First-principles data

Compound, System, Theory, Remark, Result
"hydroxylated monoclinic HfO2(-111), with 2.3 terminal OH and 2.3 bridging OH per nm²", "surface Hf atom (bonded to 6 O, and to N of the adsorbate; 1.8 Å below the adsorbate-free surface's top heavy atom) beside intact adsorbed MeNH2, coverage 0.76 per nm²", PBEsol ΔSCF on r²SCAN+rVV10 geometries, "its lab check passed, but had no case like this; its calibration, in a metal, may not carry over; less sure for a transition metal in a compound", "core-level Hf 4f7/2 binding energy (from the vacuum level of the adsorbate-free surface, calibrated to one measured line) 21.05 eV"
α-cristobalite SiO2(101) with 4.9 single silanols per nm², "O atom (in C4H10GaO3; bonded to O and Ga; accepting an H bond from O) of the adsorbed product of the step O-GaEt2* + O3 → O-GaEt(OOOEt)* (earlier: GaEt3 binds at O-H and loses Et as C2H6), coverage 0.61 per nm²", r²SCAN on r²SCAN+rVV10 geometries, the product may have lower forms, "Bader charge of O (ground state) -0.66 e; Bader charge of O (with the core hole, counting its charge) -0.38 e; adsorbate's gain of Bader electrons with the core hole (which overstates the charge transfer) 0.14"